First-principles data

A pair made of phosphorus substituting for silicon and hydrogen at an interstitial site (P_Si–H_i) in 4H-SiC (space group P63mc, #186) (hexagonal Si site, spin moment 0 μB in charge state +2 and 1 μB in charge state +1, metastable in charge state +2) was studied in HSE06 (remark: one charge is never the lowest (negative U); the pair isn't bound at some charges), where its transition level above valence band (+2/+1) equals 1.67 eV and its transition level below conduction band (+2/+1) equals 1.47 eV.

Er on Si's site in β-Si3N4 (space group P63/m) was studied in G0W0@r2SCAN + r2SCAN relaxation energies (remark: the host's gap may be too narrow; not converged with the cell's size; not checked against measurements; 4f levels left out), where its transition level above valence band (0/-1) equals 0.66 eV.

Interstitial W in monoclinic HfO2 (space group P21/c) was studied in r2SCAN with HSE06 band edges (remark: a lower state may be missing; spin-orbit coupling matters here, and is left out; less sure for a partly filled d or f shell; an unsure finite-size correction; a charge may not be stable; the host's gap may be too narrow), where its transition level above valence band (+5/+4) equals 1.90 eV, its transition level below conduction band (+5/+4) equals 3.79 eV, its transition level above valence band (+4/+3) equals 2.13 eV and its transition level below conduction band (+4/+3) equals 3.56 eV.

Within r2SCAN, the O-site N dopant in a-InGaZnO4 (where the removed O had bonds to Zn (1.97 Å), Ga (2.01 Å) and In (2.11 and 2.54 Å)) (remark: a learned potential made the glass; not checked against measurements, and a related check on crystals missed; one site in one model) is found to have a transition level above valence band (+1/-1) of 0.69 eV.

Within HSE06, a pair made of phosphorus substituting for silicon and hydrogen at an interstitial site (P_Si–H_i) in Hf1 O4 Si1 (space group I41/amd, #141) (ground-state structure at each charge state q) (remark: the pair may not be bound; not checked against measurements) is found to have a transition level above valence band (+2/0) of 4.26 eV, a pressure coefficient of the transition level's height above the valence band (+2/0) of -4 meV/GPa and a pressure coefficient of the transition level's depth below the conduction band (+2/0) of 28 meV/GPa.

Within G0W0@r2SCAN + r2SCAN relaxation energies, barium at a substitutional site (Ba_Si) in diamond cubic Si (remark: not converged with the cell's size; not checked against measurements) is found to have a transition level above valence band (+1/0) of 0.59 eV and a transition level above valence band (0/-1) of 0.94 eV. Experiment gives Si (Fd-3m) a defect level below the conduction band of 0.32 eV (for Ba, donor) and a defect level above the valence band of 0.5 eV (for Ba, acceptor).

Within DD-RSH-CAM, gadolinium substituting for niobium (Gd_Nb) in ζ-Nb2O5 (remark: 4f levels left out) is found to have a transition level above valence band (0/-1) of 1.52 eV, a transition level below conduction band (0/-1) of 3.45 eV, a transition level above valence band (-1/-2) of 1.99 eV and a transition level below conduction band (-1/-2) of 2.98 eV.

substitutional Fe on the W site in freestanding 2H-WS2 monolayer was studied in rev-vdW-DF2 (remark: its spin or shape changed in this method; such values missed their lab check), where its transition level above valence band (+1/0) equals 0.51 eV, its transition level below conduction band (+1/0) equals 1.36 eV, its transition level relative to the vacuum level (+1/0) equals -5.42 eV, its transition level above valence band (0/-1) equals 1.58 eV, its transition level below conduction band (0/-1) equals 0.29 eV and its transition level relative to the vacuum level (0/-1) equals -4.35 eV.

Within DD-r2SCAN, germanium substituting for aluminum (Ge_Al) in wurtzite AlN (space group P63mc, #186) (total magnetization (μB): 0 for q = +1, 1 for q = 0) (remark: one charge is never the lowest (negative U)) is found to have a transition level above valence band (+1/0) of 5.79 eV and a transition level below conduction band (+1/0) of 0.86 eV.

Within r2SCAN+rVV10 with HSE06 band edges, hydrogen substituting for tellurium (H_Te) in alpha-GeTe (remark: spin-orbit coupling matters here, and is left out; a charge may not be stable; this method missed its lab check) is found to have a transition level above valence band (+1/-1) of 0.08 eV and a transition level below conduction band (+1/-1) of 0.64 eV.

Within r2SCAN+rVV10, substitutional Br on the S site in freestanding 2H-MoS2 monolayer (remark: such values missed their lab check) is found to have a transition level above valence band (+1/0) of 1.12 eV, a transition level below conduction band (+1/0) of 0.64 eV, a transition level relative to the vacuum level (+1/0) of -5.04 eV, a transition level above valence band (0/-1) of 1.99 eV, a transition level below conduction band (0/-1) of -0.23 eV and a transition level relative to the vacuum level (0/-1) of -4.17 eV.

Within dielectric-dependent range-separated hybrid r2SCAN, free-standing puckered GeS ML with O at one S site (remark: the defect holds the carrier little better than the perfect sheet does; the same atoms are lower as another defect; such values missed their lab check) is found to have a transition level above valence band (+2/0) of -0.35 eV, a transition level below conduction band (+2/0) of 3.81 eV and a transition level relative to the vacuum level (+2/0) of -6.49 eV.

Within DD-r2SCAN, hydrogen at an interstitial site (H_i) in zinc-blende ZnS (space group F-43m, #216) (ground-state structure at each charge state q) (remark: not checked against measurements) is found to have a transition level above valence band (+1/-1) of 2.42 eV, a pressure coefficient of the transition level's height above the valence band (+1/-1) of -32 meV/GPa and a pressure coefficient of the transition level's depth below the conduction band (+1/-1) of 93 meV/GPa.

an adatom of Mo on free-standing monolayer 2H-WSe2 was studied in rev-vdW-DF2 (remark: the same atoms are lower as another defect; such values missed their lab check), where its transition level above valence band (+1/0) equals 0.67 eV, its transition level below conduction band (+1/0) equals 0.92 eV and its transition level relative to the vacuum level (+1/0) equals -4.64 eV.

Within dielectric-dependent range-separated hybrid r2SCAN, Se-site Ni in free-standing InSe single layer (remark: the same atoms are lower as another defect; such values missed their lab check) is found to have a transition level above valence band (+1/0) of 1.02 eV, a transition level below conduction band (+1/0) of 2.16 eV, a transition level relative to the vacuum level (+1/0) of -5.93 eV, a transition level above valence band (0/-1) of 2.48 eV, a transition level below conduction band (0/-1) of 0.69 eV and a transition level relative to the vacuum level (0/-1) of -4.46 eV.

Within G0W0@r2SCAN + r2SCAN relaxation energies, antimony substituting for zirconium (Sb_Zr) in Hf1 O4 Zr1 (space group P21, #4) (alloy with ordered site occupancies) (remark: the host's gap may be too narrow; not converged with the cell's size; not checked against measurements) is found to have a transition level above valence band (+1/-1) of 3.19 eV.